Computed values

* CoFeGe2 (P21): DFT (r2SCAN) net magnetization 0.00 μB per atom
* Zr2AsN2 (P-3m1): DFT (r2SCAN) theoretical density 6.08 g/cm³, decomposition energy (negative if stable) 58 meV per atom, cohesive energy (E_coh) 6.27 eV atom⁻¹, Fermi-level density of states 0.27 per eV per atom
* Pd2BaSi2 (P4/mmm): DFT (r2SCAN) cell volume per atom 20.1 A^3/atom
* alpha-MoCs2O4: r²SCAN+U, with faces that a learned potential relaxed and DFT didn't nanoparticle formation energy ΔE_f at a size of 5 nm, using slab models relaxed only with a machine-learned interatomic potential -2.152 eV atom⁻¹
* AlGdO3 (Pnma): hybrid DFT (HSE06) computed direct band gap 5.27 eV; vs experiment: AlGdO3 (orthorhombic, Pnma): band gap = 6.7 eV (film, IPE and XPS)
* TaN (I41md): DFT (r2SCAN) theoretical density 15.02 g/cm³, decomposition energy (negative if stable) 60 meV per atom, cohesive energy (E_coh) 7.67 eV atom⁻¹; vs experiment: TaN (hexagonal, P-62m): cohesive energy = 7.8 eV per atom (atomization enthalpy at 298 K, thermochemical cycle); TaN (ε, hexagonal B35): density = 14.3 g/cm³
* Mg4CaLi4 (I4/mmm): DFT (r2SCAN) Fermi-level density of states 0.436 per eV per atom
* Ti4Tl2O9 (C2/m): r²SCAN+rVV10 net magnetization 0.00 μB per atom